First-principles data

HSE06 run on Cs₅InTe₄ (P4̄2m, no. 111) finished: theoretical band gap E_g = 1.87 eV
HSE06 run on CsFeSiO4 (Pmc21) finished: theoretical band gap E_g = 4.56 eV